formula & space group & system & functional & remark & result \\
\hline
Y2HfC3 & I4/mmm & - & PBEsol & - & resistivity times mean free path, ρλ (in the basal plane) 7.887 10⁻¹⁶ Ω m²; resistivity times mean free path, ρλ (along c) 9.172 10⁻¹⁶ Ω m²; Poisson's ratio (Hill average) 0.258; longitudinal speed of sound in a polycrystal 6.096 km/s; transverse speed of sound in a polycrystal 3.482 km/s; elastic Debye temperature 472.5 K \\
Ga$_{7}$As$_{4}$Sb$_{3}$ & R3m & under an applied pressure of 4 GPa & HISS & - & calculated band gap 0.80 eV \\
InMn$_{2}$AgTe$_{4}$ & I-42m & +0.75% biaxial strain parallel to (001) & HSE06 & without LO-TO splitting & top optical phonon 183 cm-1 \\
rutile WO2 & P42/mnm & - & WC & - & density of states within about 0.2 eV of the Fermi level 0.249 states/eV per atom \\
ZnCuMgSr & R3m & - & HSE06 & - & calculated band gap 0.00 eV \\
Al$_{6}$AgTi & P4/mmm & using the TiCuAl$_{6}$ cell parameters & rSCAN & - & calculated band gap 0.00 eV \\
PtCo$_{2}$Ti & P4/mmm & -0.75% biaxial strain parallel to (001) & PBEsol+SOC & - & density of states within about 0.2 eV of the Fermi level 0.892 states/eV per atom; largest spin moment on one atom 1.074 μB; largest orbital moment on one atom, in size 0.065 μB \\
HgMgSe$_{2}$ & I-42d & -2% [001] uniaxial strain & PBEsol & - & lowest optical phonon at the zone centre (negative if imaginary) 27.95 cm⁻¹ \\